DFT results

crystal, system, theory, remark, result
ZrN(100) (Fm-3m) grown on NaI(100) (Fm-3m), -, r2SCAN+rVV10, -, d_min (film–substrate) 3.31 Å; interface dipole (ID) 0.29 eV
P42/nmc HfO2(101) on 6H SiC(0001)B, -, r2SCAN+rVV10, -, work of separation (WoS) 2.28 J/m2; d_min (film–substrate) 1.48 Å; interface dipole (ID) -0.98 eV
Fm-3m GeTe(100) on I-42m Cu2CdGeSe4(001), -, r2SCAN+rVV10 with HSE06 band edges, -, valence-band offset (film minus the substrate) 0.77 eV; conduction-band offset (film minus the substrate) 0.22 eV
P-3m1 Ta2C(0001) on P63/mmc MoTe2(0001), -, r2SCAN+rVV10, -, d_min (film–substrate) 2.84 Å; interface dipole (ID) 0.72 eV
Ni₃Sb/4H-SiC(0001), -, r2SCAN meta-GGA, -, γ_int 1.05 J/m2
interface of MgSSe (Se content 6.25%) with SiGe (Ge content 90.625%) on a (110) GaAs substrate, -, HSE06 with spin–orbit coupling, this method failed a lab check: barrier for electrons, conduction-band offset (second layer minus the first layer) -0.440 eV
P42/nmc HfO2(001) on Pm-3m BaSnO3(100), -, r2SCAN+rVV10 with HSE06 band edges, -, valence-band offset (film minus the substrate) -0.95 eV; conduction-band offset (film minus the substrate) 2.77 eV
P3221 CaIr2P2(0001) on P42/mnm MgH2(110), -, r2SCAN+rVV10, -, work of separation (WoS) 1.43 J/m2; d_min (film–substrate) 1.47 Å; interface dipole (ID) 0.82 eV
NbAs(103) (I4₁md) grown on Bi(0001) (R-3m), -, r2SCAN+rVV10, -, work of separation (WoS) 0.70 J/m2; d_min (film–substrate) 2.95 Å; contact potential difference Φ(film) − Φ(substrate) 0.74 eV
crystalline Ta₃Ru deposited on a-Al₂O₃, -, r2SCAN meta-GGA, a learned potential made the glass; this method failed its lab check, effective workfunction Φ_eff 3.829 eV
interface of GaAsSb (Sb content 18.75%) with ZnCdS (Zn content 56.25%) on a (110) Ge substrate, -, HSE06 with spin–orbit coupling, this method failed a lab check: barrier for electrons, conduction-band offset (second layer minus the first layer) -0.292 eV
B in place of Si at the interface of CoSi(001) on Si(001), 1.35×10¹⁴ per cm², HSE06 hybrid DFT, the contact is strongly strained; the reference site may not be converged; an idealized interface; the same calculation in r2SCAN failed its lab check, segregation energy from bulk Si -0.94 eV; bulk-to-interface segregation energy ΔE_seg (CoSi bulk reference) -1.33 eV; site energy inside CoSi with respect to that inside Si 0.40 eV